First-principles data

Task: estimate the r2SCAN+rVV10 result for Tl3As2Cl9 [P-3m1, no. 164].
Answer: net spin moment 0.00 Bohr magnetons per atom